Computed values

[PBEsol] Cs2KCdF6 (C2/m): electronic density of states near the Fermi level (within about 0.4 eV) = 0.564 states/eV per atom
[r2SCAN] PdAu3Sn6 (P3m1), (11-20) surface plane, t_film = 6.8 Å: E_vac − EF = 4.4 eV
[MACE-MPA-0 (machine-learned potential)] YNiAu (P2_1/c): Hill shear modulus = 33.05 GPa, VRH Young's modulus = 89.01 GPa, Voigt-Reuss-Hill Poisson ratio ν_VRH = 0.347, polycrystalline P-wave velocity = 3.761 km/s, S-wave velocity of the polycrystalline material = 1.823 km/s, elastic Debye temperature θD = 227.8 K
[HSE06] MgLa2Al (P4/mmm), point defect La(Al)^×, simulation box of 32 atoms: electronic density of states near the Fermi level (within about 0.4 eV) = 0.672 states/eV per atom
[LDA] Ni4CuSe8 (F-43m), (001) surface plane, t_film = 9.9 Å (remark: doubtful: it includes the strain energy of another functional's geometry): surface energy σ = 0.6 J m-2
[PBEsol+DMFT] V2Sn (I4/mmm): largest lasting magnetic moment of any d shell in the paramagnetic regime = 0.234 Bohr magnetons, largest instantaneous d-shell magnetic moment = 1.928 Bohr magnetons, mass enhancement factor = 1.356
[PBEsol+SOC] Mg2InSbN4 (Pmn2_1), point defect Ge(Sb), 1 out of 4 (remark: doubtful: the moment doesn't fit the electron count, so bands are partly filled on this k-mesh): total spin moment ms of the cell = 0.893 Bohr magnetons, highest spin moment of any atom = 0.201 Bohr magnetons, magnitude of the largest atomic orbital magnetic moment = 0.001 Bohr magnetons
[GFN1-xTB (tight binding)] CoNb3S6 (P6_322): electronic density of states near the Fermi level (within about 0.4 eV) = 0.998 states/eV per atom